Computed values

* Pd$_2$Si (No. 189), Fe2P-type structure, in tension along [10-10], other stresses relaxed: DFT (r2SCAN) (remark: past the first instability in r2SCAN) ε$_{trans}$ (⊥ load, ⊥ [$\bar{1}$2$\bar{1}$0]) at ε$_{axial}$ = +35% -18.0 %, ε$_{trans}$ (⊥ load, ⊥ [$\bar{1}$2$\bar{1}$0]) at ε$_{axial}$ = +37.5% -18.3 %, ε$_{trans}$ (⊥ load, ⊥ [$\bar{1}$2$\bar{1}$0]) at ε$_{axial}$ = +40% -18.6 %, ε$_{trans}$ (⊥ load, ⊥ [$\bar{1}$2$\bar{1}$0]) at ε$_{axial}$ = +42.5% -18.9 %, ε$_{trans}$ (⊥ load, ⊥ [$\bar{1}$2$\bar{1}$0]) at ε$_{axial}$ = +45% -19.2 %, ε$_{trans}$ (⊥ load, ⊥ [$\bar{1}$2$\bar{1}$0]) at ε$_{axial}$ = +47.5% -19.5 %
* ZrN (No. 225), in tension along [110], other stresses relaxed: DFT (r2SCAN) ε$_{trans}$ (⊥ load, ⊥ [001]) at ε$_{axial}$ = +1% -0.4 %, ε$_{trans}$ (⊥ load, ⊥ [001]) at ε$_{axial}$ = +2.5% -1.0 %, ε$_{trans}$ (⊥ load, ⊥ [001]) at ε$_{axial}$ = +5% -1.9 %, ε$_{trans}$ (⊥ load, ⊥ [001]) at ε$_{axial}$ = +7.5% -2.6 %, ε$_{trans}$ (⊥ load, ⊥ [001]) at ε$_{axial}$ = +10% -3.2 %, ε$_{trans}$ (⊥ load, ⊥ [001]) at ε$_{axial}$ = +12.5% -3.6 %
* CuAl$_2$ (No. 140), C16 structure, in tension along [110], other stresses relaxed: DFT (r2SCAN) (remark: past the first instability in r2SCAN) ε$_{trans}$ (⊥ load, ⊥ [001]) at ε$_{axial}$ = +5% -1.4 %, ε$_{trans}$ (⊥ load, ⊥ [001]) at ε$_{axial}$ = +7.5% -2.3 %, ε$_{trans}$ (⊥ load, ⊥ [001]) at ε$_{axial}$ = +10% -3.5 %, ε$_{trans}$ (⊥ load, ⊥ [001]) at ε$_{axial}$ = +12.5% -4.7 %
* W (No. 229), ordered alloy formed by replacing 1 out of every 16 W atoms with V, neutral W15V cell of symmetry Pm-3m, in tension along [100], other stresses relaxed: DFT (r2SCAN) transverse strain along [010] at 15% tensile strain -4.3 %, transverse strain along [010] at 17.5% tensile strain -5.2 %, transverse strain along [010] at 18.8% tensile strain -5.6 %, transverse strain along [010] at 20% tensile strain -6.1 %
* Ru (No. 225), under a constant hydrostatic tension of 2 GPa, in tension along [100], other stresses relaxed, stress and strain counted from the hydrostatic state: DFT (r2SCAN) (remark: past the first instability in r2SCAN) ε$_{trans}$ (⊥ load, ⊥ [010]) at ε$_{axial}$ = +22.5% -4.9 %, ε$_{trans}$ (⊥ load, ⊥ [010]) at ε$_{axial}$ = +25% -5.3 %, ε$_{trans}$ (⊥ load, ⊥ [010]) at ε$_{axial}$ = +27.5% -5.8 %, ε$_{trans}$ (⊥ load, ⊥ [010]) at ε$_{axial}$ = +30% -6.2 %
* BaF2 (Fm-3m), fluorite-type structure, in tension along [111], other stresses relaxed: DFT (r2SCAN) transverse strain along [1$\bar{1}$0] at 1% tensile strain -0.3 %, transverse strain along [1$\bar{1}$0] at 2.5% tensile strain -0.8 %, transverse strain along [1$\bar{1}$0] at 5% tensile strain -1.4 %, transverse strain along [1$\bar{1}$0] at 7.5% tensile strain -2.0 %, transverse strain along [1$\bar{1}$0] at 10% tensile strain -2.6 %, transverse strain along [1$\bar{1}$0] at 12.5% tensile strain -3.0 %
* Mo$_2$C (No. 60), ζ-Fe2N-type structure, axes a < c < b, in tension along [010], other stresses relaxed: DFT (r2SCAN) ε$_{trans}$ (⊥ load, ⊥ [100]) at ε$_{axial}$ = +1% -0.2 %, ε$_{trans}$ (⊥ load, ⊥ [100]) at ε$_{axial}$ = +2.5% -0.4 %, ε$_{trans}$ (⊥ load, ⊥ [100]) at ε$_{axial}$ = +5% -0.8 %, ε$_{trans}$ (⊥ load, ⊥ [100]) at ε$_{axial}$ = +7.5% -1.2 %, ε$_{trans}$ (⊥ load, ⊥ [100]) at ε$_{axial}$ = +10% -1.7 %
* TiN (No. 225), ordered alloy formed by replacing 1 out of every 8 Ti atoms with Al, neutral Ti7AlN8 cell of symmetry Fm-3m, in tension along [100], other stresses relaxed: DFT (r2SCAN) transverse strain along [010] at 1% tensile strain -0.2 %, transverse strain along [010] at 2.5% tensile strain -0.4 %, transverse strain along [010] at 5% tensile strain -0.9 %, transverse strain along [010] at 7.5% tensile strain -1.2 %, transverse strain along [010] at 10% tensile strain -1.5 %, transverse strain along [010] at 12.5% tensile strain -1.8 %
* ZnO (P63mc), wurtzite structure, under a constant hydrostatic pressure of 8 GPa, in tension along [0001], other stresses relaxed, stress and strain counted from the hydrostatic state: DFT (r2SCAN) ε$_{trans}$ (⊥ load, ⊥ [2$\bar{1}$$\bar{1}$0]) at ε$_{axial}$ = +1% -0.4 %, ε$_{trans}$ (⊥ load, ⊥ [2$\bar{1}$$\bar{1}$0]) at ε$_{axial}$ = +2.5% -0.9 %, ε$_{trans}$ (⊥ load, ⊥ [2$\bar{1}$$\bar{1}$0]) at ε$_{axial}$ = +5% -1.9 %, ε$_{trans}$ (⊥ load, ⊥ [2$\bar{1}$$\bar{1}$0]) at ε$_{axial}$ = +7.5% -2.8 %, ε$_{trans}$ (⊥ load, ⊥ [2$\bar{1}$$\bar{1}$0]) at ε$_{axial}$ = +10% -3.6 %, ε$_{trans}$ (⊥ load, ⊥ [2$\bar{1}$$\bar{1}$0]) at ε$_{axial}$ = +12.5% -4.3 %
* Si$_2$N$_2$O (No. 36), sinoite structure, axes c < b < a, in tension along [001], other stresses relaxed: DFT (r2SCAN) ε$_{trans}$ (⊥ load, ⊥ [100]) at ε$_{axial}$ = +1% -0.1 %, ε$_{trans}$ (⊥ load, ⊥ [100]) at ε$_{axial}$ = +2.5% -0.2 %, ε$_{trans}$ (⊥ load, ⊥ [100]) at ε$_{axial}$ = +5% -0.3 %, ε$_{trans}$ (⊥ load, ⊥ [100]) at ε$_{axial}$ = +7.5% -0.3 %, ε$_{trans}$ (⊥ load, ⊥ [100]) at ε$_{axial}$ = +10% -0.4 %, ε$_{trans}$ (⊥ load, ⊥ [100]) at ε$_{axial}$ = +12.5% -0.3 %
* Si (No. 227), ordered alloy formed by replacing 1 out of every 16 Si atoms with S, neutral Si15S cell of symmetry R3m, in tension along [111], other stresses relaxed: DFT (r2SCAN) (remark: the cell distorts with no load, and only one orientation of that was followed; a metastable form, as the cell has a lower one with no load) ε$_{trans}$ (⊥ load, ⊥ [1$\bar{1}$0]) at ε$_{axial}$ = +15% -2.0 %, ε$_{trans}$ (⊥ load, ⊥ [1$\bar{1}$0]) at ε$_{axial}$ = +16.5% -2.0 %, ε$_{trans}$ (⊥ load, ⊥ [1$\bar{1}$0]) at ε$_{axial}$ = +17.5% -2.1 %, ε$_{trans}$ (⊥ load, ⊥ [1$\bar{1}$0]) at ε$_{axial}$ = +18.8% -2.0 %, ε$_{trans}$ (⊥ load, ⊥ [1$\bar{1}$0]) at ε$_{axial}$ = +20% -2.0 %
* Mo (Im-3m), ordered alloy with Al on 1 of 16 Mo sites, neutral Mo15Al cell of symmetry Pm-3m, in tension along [100], other stresses relaxed: DFT (r2SCAN) transverse strain along [010] at 13.6% tensile strain -3.8 %, transverse strain along [010] at 15% tensile strain -4.4 %, transverse strain along [010] at 17.5% tensile strain -5.4 %
* BAs (F-43m), in compression along [111], other stresses relaxed: DFT (r2SCAN) lateral strain ε$_{lat}$ normal to the plane containing the load axis and [1$\bar{1}$0] at 23.1% longitudinal compressive strain 5.7 %, lateral strain ε$_{lat}$ normal to the plane containing the load axis and [1$\bar{1}$0] at 23.6% longitudinal compressive strain 6.1 %, lateral strain ε$_{lat}$ normal to the plane containing the load axis and [1$\bar{1}$0] at 24% longitudinal compressive strain 6.5 %, lateral strain ε$_{lat}$ normal to the plane containing the load axis and [1$\bar{1}$0] at 24.5% longitudinal compressive strain 6.9 %, lateral strain ε$_{lat}$ normal to the plane containing the load axis and [1$\bar{1}$0] at 25% longitudinal compressive strain 7.4 %, lateral strain ε$_{lat}$ normal to the plane containing the load axis and [1$\bar{1}$0] at 26% longitudinal compressive strain 9.0 %
* CuPd (No. 221), in tension along [111], other stresses relaxed: DFT (r2SCAN) transverse strain along [1$\bar{1}$0] at 1% tensile strain -0.3 %, transverse strain along [1$\bar{1}$0] at 2.5% tensile strain -0.7 %, transverse strain along [1$\bar{1}$0] at 5% tensile strain -1.3 %, transverse strain along [1$\bar{1}$0] at 7.5% tensile strain -1.9 %
* AlAs (F-43m), in compression along [100], other stresses relaxed: DFT (r2SCAN) [010] lateral strain at a longitudinal compressive strain of 12% 4.5 %, [010] lateral strain at a longitudinal compressive strain of 14% 5.3 %, [010] lateral strain at a longitudinal compressive strain of 16% 6.1 %, [010] lateral strain at a longitudinal compressive strain of 18% 6.9 %, [010] lateral strain at a longitudinal compressive strain of 20% 7.8 %, [010] lateral strain at a longitudinal compressive strain of 22% 8.6 %
* NaCl (No. 225), in tension along [110], other stresses relaxed: DFT (r2SCAN) (remark: past the first instability in r2SCAN) transverse strain along [001] at 22.5% tensile strain -3.7 %, transverse strain along [001] at 25% tensile strain -4.1 %, transverse strain along [001] at 25.6% tensile strain -4.2 %, transverse strain along [001] at 26.2% tensile strain -4.3 %, transverse strain along [001] at 27.5% tensile strain -4.5 %, transverse strain along [001] at 28.1% tensile strain -4.6 %
* Rh$_2$Si (No. 62), Co2Si-type structure, axes b < a < c, in tension along [001], other stresses relaxed: DFT (r2SCAN) transverse strain along [100] at 1% tensile strain -0.7 %, transverse strain along [100] at 2.5% tensile strain -1.7 %, transverse strain along [100] at 5% tensile strain -2.9 %, transverse strain along [100] at 7.5% tensile strain -3.7 %, transverse strain along [100] at 10% tensile strain -4.3 %, transverse strain along [100] at 12.5% tensile strain -4.6 %
* TaN (P-62m), ε-phase structure, in tension along [0001], other stresses relaxed: DFT (r2SCAN) transverse strain along [2$\bar{1}$$\bar{1}$0] at 1% tensile strain -0.2 %, transverse strain along [2$\bar{1}$$\bar{1}$0] at 2.5% tensile strain -0.5 %, transverse strain along [2$\bar{1}$$\bar{1}$0] at 5% tensile strain -1.0 %, transverse strain along [2$\bar{1}$$\bar{1}$0] at 7.5% tensile strain -1.5 %, transverse strain along [2$\bar{1}$$\bar{1}$0] at 10% tensile strain -2.0 %, transverse strain along [2$\bar{1}$$\bar{1}$0] at 12.5% tensile strain -2.4 %
* CdS (No. 186), wurtzite structure, in tension along [10-10], other stresses relaxed: DFT (r2SCAN) ε$_{trans}$ (⊥ load, ⊥ [$\bar{1}$2$\bar{1}$0]) at ε$_{axial}$ = +1% -0.2 %, ε$_{trans}$ (⊥ load, ⊥ [$\bar{1}$2$\bar{1}$0]) at ε$_{axial}$ = +2.5% -0.7 %, ε$_{trans}$ (⊥ load, ⊥ [$\bar{1}$2$\bar{1}$0]) at ε$_{axial}$ = +5% -1.4 %, ε$_{trans}$ (⊥ load, ⊥ [$\bar{1}$2$\bar{1}$0]) at ε$_{axial}$ = +7.5% -2.3 %, ε$_{trans}$ (⊥ load, ⊥ [$\bar{1}$2$\bar{1}$0]) at ε$_{axial}$ = +10% -3.4 %, ε$_{trans}$ (⊥ load, ⊥ [$\bar{1}$2$\bar{1}$0]) at ε$_{axial}$ = +12.5% -4.4 %
* SnS2 (P-3m1), 1T polytype, in tension along [10-10], other stresses relaxed: r2SCAN+rVV10 ε$_{trans}$ (⊥ load, ⊥ [$\bar{1}$2$\bar{1}$0]) at ε$_{axial}$ = +1% -0.3 %, ε$_{trans}$ (⊥ load, ⊥ [$\bar{1}$2$\bar{1}$0]) at ε$_{axial}$ = +2.5% -0.8 %, ε$_{trans}$ (⊥ load, ⊥ [$\bar{1}$2$\bar{1}$0]) at ε$_{axial}$ = +5% -1.9 %, ε$_{trans}$ (⊥ load, ⊥ [$\bar{1}$2$\bar{1}$0]) at ε$_{axial}$ = +7.5% -3.1 %, ε$_{trans}$ (⊥ load, ⊥ [$\bar{1}$2$\bar{1}$0]) at ε$_{axial}$ = +10% -4.2 %, ε$_{trans}$ (⊥ load, ⊥ [$\bar{1}$2$\bar{1}$0]) at ε$_{axial}$ = +12.5% -5.1 %
* LiF (Fm-3m), in tension along [100], other stresses relaxed: DFT (r2SCAN) (remark: past the first instability in r2SCAN) ε$_{trans}$ (⊥ load, ⊥ [010]) at ε$_{axial}$ = +10% -2.0 %, ε$_{trans}$ (⊥ load, ⊥ [010]) at ε$_{axial}$ = +12.5% -2.4 %, ε$_{trans}$ (⊥ load, ⊥ [010]) at ε$_{axial}$ = +15% -2.7 %, ε$_{trans}$ (⊥ load, ⊥ [010]) at ε$_{axial}$ = +17.5% -3.0 %, ε$_{trans}$ (⊥ load, ⊥ [010]) at ε$_{axial}$ = +20% -3.2 %, ε$_{trans}$ (⊥ load, ⊥ [010]) at ε$_{axial}$ = +22.5% -3.4 %
* Ag$_3$Sn (No. 59), D0a structure, axes b < c < a, in tension along [001], other stresses relaxed: DFT (r2SCAN) transverse strain along [100] at 1% tensile strain -0.4 %, transverse strain along [100] at 2.5% tensile strain -0.8 %, transverse strain along [100] at 5% tensile strain -1.4 %, transverse strain along [100] at 7.5% tensile strain -1.9 %, transverse strain along [100] at 10% tensile strain -2.4 %, transverse strain along [100] at 12.5% tensile strain -2.8 %
* Ge$_3$N$_4$ (No. 176), β-Si3N4-type structure, in tension along [10-10], other stresses relaxed: DFT (r2SCAN) (remark: past the peak, where the crystal may have given way) ε$_{trans}$ (⊥ load, ⊥ [0001]) at ε$_{axial}$ = +23.1% -11.1 %
* TiAl (No. 123), L10 structure, in compression along [110], other stresses relaxed: DFT (r2SCAN) [001] lateral strain at a longitudinal compressive strain of 12% 5.4 %
* NiAl (No. 221), under a constant hydrostatic tension of 2 GPa, in tension along [100], other stresses relaxed, stress and strain counted from the hydrostatic state: DFT (r2SCAN) (remark: past the first instability in r2SCAN) transverse strain along [010] at 40% tensile strain -10.5 %, transverse strain along [010] at 42.5% tensile strain -10.7 %, transverse strain along [010] at 45% tensile strain -10.8 %, transverse strain along [010] at 47.5% tensile strain -10.9 %, transverse strain along [010] at 50% tensile strain -11.0 %, transverse strain along [010] at 52.5% tensile strain -11.1 %
* Si$_3$N$_4$ (No. 159), α-Si3N4-type structure, in tension along [0001], other stresses relaxed: DFT (r2SCAN) transverse strain along [1$\bar{1}$00] at 30% tensile strain -6.3 %
* Ge (Fd-3m), ordered alloy with Bi on 1 of 16 Ge sites, neutral Ge15Bi cell of symmetry F-43m, in tension along [111], other stresses relaxed: DFT (r2SCAN) ε$_{trans}$ (⊥ load, ⊥ [1$\bar{1}$0]) at ε$_{axial}$ = +11.9% -1.9 %
* AlSb (No. 216), in tension along [111], other stresses relaxed: DFT (r2SCAN) transverse strain along [1$\bar{1}$0] at 1% tensile strain -0.2 %, transverse strain along [1$\bar{1}$0] at 2.5% tensile strain -0.5 %, transverse strain along [1$\bar{1}$0] at 5% tensile strain -0.9 %, transverse strain along [1$\bar{1}$0] at 7.5% tensile strain -1.2 %, transverse strain along [1$\bar{1}$0] at 10% tensile strain -1.5 %, transverse strain along [1$\bar{1}$0] at 12.5% tensile strain -1.7 %
* WC (P-6m2), WC-type structure, in compression along [2-1-10], other stresses relaxed: DFT (r2SCAN) lateral strain ε$_{lat}$ normal to the plane containing the load axis and [0001] at 12% longitudinal compressive strain 3.2 %, lateral strain ε$_{lat}$ normal to the plane containing the load axis and [0001] at 14% longitudinal compressive strain 3.6 %, lateral strain ε$_{lat}$ normal to the plane containing the load axis and [0001] at 16% longitudinal compressive strain 4.2 %, lateral strain ε$_{lat}$ normal to the plane containing the load axis and [0001] at 18% longitudinal compressive strain 4.8 %, lateral strain ε$_{lat}$ normal to the plane containing the load axis and [0001] at 20% longitudinal compressive strain 5.7 %
* AlN (No. 186), ordered alloy formed by replacing 1 out of every 8 N atoms with C, wurtzite structure, neutral Al8N7C cell of symmetry Cm, in tension along [0001], other stresses relaxed: DFT (r2SCAN) (remark: the structure may change to another form before the highest stress; the cell distorts with no load, and only one orientation of that was followed) transverse strain along [11$\bar{2}$0] at 18.4% tensile strain -2.4 %
* ZrC (Fm-3m), in tension along [111], other stresses relaxed: DFT (r2SCAN) transverse strain along [1$\bar{1}$0] at 15% tensile strain -2.1 %
* CdTe (F-43m), in compression along [110], other stresses relaxed: DFT (r2SCAN) (remark: past the first instability in r2SCAN) [001] lateral strain at a longitudinal compressive strain of 12% 7.0 %, [001] lateral strain at a longitudinal compressive strain of 14% 8.0 %, [001] lateral strain at a longitudinal compressive strain of 16% 8.9 %, [001] lateral strain at a longitudinal compressive strain of 18% 9.9 %, [001] lateral strain at a longitudinal compressive strain of 20% 10.8 %, [001] lateral strain at a longitudinal compressive strain of 22% 11.8 %